Computed values

Task: estimate the optB88-vdW//r2SCAN+rVV10 result for bis(cyclopentadienyl)ruthenium adsorbed on a full inhibitor layer of (dimethylamino)trimethylsilane (bound by SiMe3(NMe2) + H* → SiC3H9* + C2H7N; 2.8 per nm²) on a-SiO2 (4.1 OH/nm²) (in-plane cell area 1.45 nm²) (remark: not checked against measurements; one patch of a glass that a learned potential made; the slab has a lower form).
Answer: molecular adsorption energy, E(surface + molecule) − E(surface) − E(molecule) -0.72 eV

Task: estimate the DFT (r2SCAN) result for the point defect Li_i in IGZO (ZnInGaO4) (R3m, no. 160) (ordered approximant, net defect charge +1 e).
Answer: minimum principal value of the onsite force-constant tensor Φ_ii of the lithium atom 4.0 eV/Å², intermediate principal value of the onsite force-constant tensor Φ_ii of the lithium atom 5.0 eV/Å² and on-site force constant of Li along the stiffest direction 5.0 eV/Å²